formula, system, method, remark, "log10 of the rate per vacant site in s⁻¹ for barrier crossing from the gas phase, 1 Torr and 25 °C", "log10 of the rate per vacant site in s⁻¹ for barrier crossing from the gas phase, 1 Torr and 250 °C", "log10 of the rate per vacant site in s⁻¹ for barrier crossing from the gas phase, 1 Torr and 600 °C", "log10 of the surface reaction rate constant in s⁻¹ at 25 °C, from the adsorbed state", "log10 of the surface reaction rate constant in s⁻¹ at 250 °C, from the adsorbed state"
"(2×1) Si(100) with Cl on every dimer atom, one each", "etch step Cl2(g) → Cl (held as an anion, near the surface but with no covalent bond to it) + Cl (on a further Si and a further Si), with the surface's Si-Si parted (the first reaction of Cl2 near the Ge-Si back bond of (*Si)2(*SiCl)GeCl; Ge in place of the reacting Si atom), 1.18 nm² cell", transition-state theory on rev-vdW-DF2//r2SCAN+rVV10, r2SCAN+rVV10 missed its lab check on barriers; another bond may react more easily, -7.6, -3.5, -1.1, -0.8, 4.4